DFT results

At the rev-vdW-DF2 level, the reaction CH3C(CH3)N* → CH3C(CH2)N* + H* on Si-terminated CoSi2(111) (remark: this method missed its lab check) shows an activation energy from the adsorbed reactant of 1.45 eV.
According to rev-vdW-DF2, atomic C on the Mo(110) surface (1.8 C atoms/nm², most stable site) has a vibrational wavenumber of C in the frozen host (lowest of its three modes) of 179 1/cm, a second lowest of the three C normal-mode frequencies in a rigid host of 552 1/cm and a highest of three vibrational eigenfrequencies with only the C atom free to move of 585 1/cm.
At the hybrid DFT (HSE06) level, an oxygen–hafnium divacancy ($\mathrm{v_{O}}$–$\mathrm{v_{Hf}}$) in monoclinic hafnium(IV) oxide (charge -1, spin 1/2, on the O site with 3 Hf at a mean 2.08 Å, about C1 symmetry, nucleus: Hf with 7 O at 2.04 to 2.26 Å, 4.6 Å from the atom with the most spin) (remark: this charge is never the stable one) shows a N↑ − N↓ in the atom's Voronoi cell of 0.002 electrons and a N$_{d}$↑ − N$_{d}$↓ in the atom's PAW sphere of 0.001 electrons.
At the r²SCAN ΔSCF on r²SCAN+rVV10 geometries level, a surface Zn atom (bonded to 3 O, and to S of the adsorbate; 1.5 Å below the adsorbate-free surface's top heavy atom; one of 2 alike) beside reacted H2S (split into SH (on Zn) and H (on O)) on bare amorphous InGaZnO4 (coverage 0.86 per nm²) (remark: its lab check passed, but had no case like this; one small patch, and a learned potential made the glass; its calibration, in a metal, may not carry over; other products may be lower) shows a Zn 2p3/2 core ionization energy (relative to the vacuum level of the surface with no adsorbate, calibrated using one experimental peak) of 1027.43 eV.
According to PBEsol on HSE06 geometries, the vacancy-Sn pair ($\mathrm{v_{O}}$–$\mathrm{Sn_{Si}}$) in low quartz (silicon(IV) oxide) (charge +1, spin 1/2, about C1 symmetry, nucleus: O with 2 Si at 1.62 to 1.63 Å, 3.35 Å from the atom with the most spin) (remark: this charge is never the stable one) has an isotropic ¹⁷O HFCC of -6.18 MHz, an A$_{dip}$(¹⁷O) (A∥ = A$_{iso}$ + 2A_dip) of -1.49 MHz, an oxygen-17 quadrupole coupling constant (QCC) of -4.99 MHz and a N↑ − N↓ in the atom's Voronoi cell of 0.017 electrons.
At the hybrid DFT (HSE06) level, wurtzite Al$_{0.75}$Sc$_{0.25}$N with Be on 12.5% of the cation sites and compensating vacancies on 4.17% of the N sites (zero external stress, random alloy modelled by one Al$_{30}$Sc$_{12}$Be$_{6}$N$_{46}$ SQS) (remark: this method missed its lab check) shows a calculated band-gap energy (counting any defect levels) of 3.44 eV.
At the DFT (r2SCAN) level, Pca2₁ ZrO$_{2}$ with 12.5% Nd on cation sites, compensated by vacancies on 3.12% of O sites (zero external stress, random alloy modelled by one Zr$_{28}$Nd$_{4}$O$_{62}$ SQS) (remark: not checked against measurements; the polar phase is strongly distorted) shows an a-axis lattice constant of 5.277 angstrom, a unit-cell parameter b of 5.142 angstrom and a unit-cell edge c of 5.188 angstrom.
According to PBE0-D3(BJ)//ωB97X-D3(BJ), the gas-phase dissociative ionization e⁻ + MnOF → MnO + F⁺ + 2 e⁻ (remark: not checked against measurements) has an E$_{th}$ (thermochemical, 0 K) of 22.15 eV.